DFT results

CoPt₅Zn₄ in P4/mmm by r2SCAN+rVV10 → calculated band gap 0.00 eV
MgPt4Zn3 in I4/mmm, +2.4% biaxial strain in the (100) plane by DFT (PBEsol) → calculated band gap 0.00 eV
GaInNSb in P3m1 by vdW-DF3-opt1 → calculated band gap 0.00 eV
CrCuTe₂ in R3̄m, external pressure of 4 GPa by DFT (PBEsol) → calculated band gap 0.00 eV
C₁₀H₁₄O₄Pt in P1̄ by hybrid DFT (HSE06) → calculated band gap 3.53 eV
AsGa₂In₂Sb₃ in R3̄m, lattice parameters set to In₂Ga₂PSb₃ values by HSE12s → calculated band gap 0.00 eV
Al₃Cr in I4/mmm, +2% [001] uniaxial strain by hybrid DFT (HSE06) (remark: not the ground state) → calculated band gap 0.00 eV
H8TiN2F6 in P-3m1, at 1 GPa by HSE06+D3 → calculated band gap 7.21 eV